When the gas-phase protolysis Pt(MeCp)(CH3)3 + N2H4 → Pt(NH2NH)(MeCp)(CH3)2 + CH4 is calculated with ωB97X-D3(BJ), the distance between the newly bonded Pt and N atoms in the first product is 2.01 Å, the Mayer's bond order for the new platinum-nitrogen bond in the first-listed product is 0.90, the Hirshfeld charge of Pt in the first product is 0.51 e, the H-C distance (new bond, second product) is 1.10 Å and the Mayer's bond order for the new hydrogen-carbon bond in the second-listed product is 1.00.
When gaseous Pt(triaz)2 (triaz: 1,3-diisopropyltriazenido) is calculated with PBE0-D3(BJ), the central-atom-to-ligand Pt-N distance is 2.026 Å, the q(Pt) of the central atom, IAO is 0.60 e and the net atomic charge of the central platinum atom by Bader partitioning is 0.77 e.